Formula	Symmetry	Case	Method	Average nearest-neighbor distance [angstrom]	Separation of the film's two opposite outermost atomic planes [angstrom]	Smallest interatomic separation [angstrom]
LaSeCl	#62	(100) surface plane, film thickness 15.0 Å	DFT-HSE06	2.967	14.16	2.846